First-principles data

Au(001) on MoO2(010) (tugarinovite structure) / r²SCAN+rVV10 / separation work: 0.57 J m-2 / work of adhesion Wad (at most 2γ_metal): 0.57 J m-2 / contact angle: 126 ° / film–substrate separation: 2.32 Å
Pm-3m HfRu(100) on Fm-3m PrN(100) / r²SCAN+rVV10 (remark: this method failed a lab check: work of separation) / ideal work of separation (W_sep): 2.20 J m-2
NiSi (001)/Ti₂AlN (10-10) stack / r²SCAN+rVV10 / ideal work of separation (W_sep): 2.48 J m-2 / shortest nearest-neighbour distance across the interface: 1.90 Å / work function of NiSi minus that of Ti₂AlN: 0.64 eV
Pt₂Si (112) (ThH2 structure)/CuAu (101) interface / r²SCAN+rVV10 / separation work: 2.73 J m-2 / work of adhesion Wad (at most 2γ_metal): 2.73 J m-2 / contact angle: 19 ° / film–substrate separation: 2.13 Å
TaSi₂ (10-10)/ErNiSb (100) stack / r²SCAN+rVV10 (remark: this method failed a lab check: work of separation) / ideal work of separation (W_sep): 2.78 J m-2
LaGa₂ (10-11)/InP (110) stack / r²SCAN+rVV10 (remark: this method failed a lab check: work of separation) / ideal work of separation (W_sep): 1.53 J m-2
PtIn₂ (111)/SrAg₅ (0001) stack / r²SCAN+rVV10 / ideal work of separation (W_sep): 1.59 J m-2 / shortest nearest-neighbour distance across the interface: 2.64 Å / work function of PtIn₂ minus that of SrAg₅: -0.07 eV
cubic HfO₂ (110)/AlGaAs₂ (100) [zincblende (110)] stack / r²SCAN+rVV10 / ideal work of separation (W_sep): 1.24 J m-2 / shortest nearest-neighbour distance across the interface: 1.71 Å / interface dipole Δ: -1.67 eV
Ga₇Te₁₀ (01-12)/cubic GeTe (110) stack / r²SCAN+rVV10 / ideal work of separation (W_sep): 0.51 J m-2 / shortest nearest-neighbour distance across the interface: 2.54 Å / interface dipole Δ: 0.37 eV
CdZnTe₂ (100) [zincblende (110)]/ZnSnSb₂ (110) stack / r²SCAN+rVV10 / ideal work of adhesion: 1.00 J m-2 / smallest atom-to-atom distance between the two slabs: 2.59 Å / interface dipole Δ: 0.06 eV
Cu₂HgSiSe₄ (110)/Bi₂O₂Se (112) stack / r²SCAN+rVV10 / ideal work of separation (W_sep): 0.43 J m-2 / shortest nearest-neighbour distance across the interface: 2.66 Å / interface dipole Δ: 0.72 eV
Ta₂O₅ (110) (B-type pentoxide structure)/Cu₃Au (111) interface / r²SCAN+rVV10 (remark: this method failed a lab check: a work of adhesion's change between two substrates) / separation work: 0.99 J m-2 / work of adhesion Wad (at most 2γ_metal): 0.99 J m-2 / contact angle: 113 °